formula; system; functional; remark; net Co growth per cycle (200 °C) [atoms/nm²]
thermal ALD of Co on Co(0001) from Co(tmeda)Cl2, then AlH3(N(CH3)3); doses: 10 Pa for 2 s then 100 Pa for 10 s, with 5 s purges, tmeda: tetramethylethylenediamine; a mean-field microkinetic model on optB88-vdW//rev-vdW-DF2 (worse than guessing on published processes); "this model missed its lab check; the model has no sink for the precursor's carbon, so any that stays limits growth; some by-products' volatility is assumed; saturation is unsure, as dense layers rebuild the surface; the cycles deposit an excess of the co-reactant's metal, off the film's composition, with solid C favoured; the co-reactant alone keeps depositing its own metal; the outcome rests on a by-product's vapour pressure, which is very unsure"; 0.48